Calculated properties

According to r2SCAN+rVV10 and r2SCAN, HIO3 [P212121] has a mean longitudinal polar phonon of 58 meV.

At the HSE06 with spin–orbit coupling level, p-type carriers in IOF3 [P212121] shows a Seebeck coefficient at 300 K (doping 1e+18 per cm³) of 550 μV/K, a Seebeck coefficient at 300 K (doping 1e+19 per cm³) of 353 μV/K, a Seebeck coefficient at 300 K (doping 1e+20 per cm³) of 167 μV/K and a Seebeck coefficient at 300 K (doping 1e+21 per cm³) of 50 μV/K.